Computed values

We ran r2SCAN meta-GGA on the ScIn(BO3)2(10-17) surface (space group R-3, No. 148) and found that its surface energy is 1.2 J/m^2.
We ran r²SCAN+rVV10 on the lanthanum digermanide(11-22) surface (space group P6/mmm, No. 191) and found that its surface energy is 0.8 J/m^2.
When the (21-34) surface of KTlO2 (space group R-3m) is calculated with r2SCAN meta-GGA, the surface energy is 0.6 J/m^2.
When the (111) surface of SrV2O5 (space group Pmmn) is calculated with r2SCAN meta-GGA, the surface energy is 0.8 J/m^2.